DFT results

| Formula | Case | Method | Remark | Pressure coefficient of the energy separation from the VBM up to the (+3/+2) level [meV/GPa] | d(EC − ET)/dp, +3/+2 level [meV/GPa] |
|---|---|---|---|---|---|
| rhombohedral LaAlO₃ | N atom occupying an O lattice site complexed with a Ca atom occupying a La lattice site (N_O–Ca_La), lowest-energy structure taken separately for each charge | r2SCAN meta-GGA | rough, as the host's stress is far from linear; depends on the cell's size; not checked against measurements | -18 | 12 |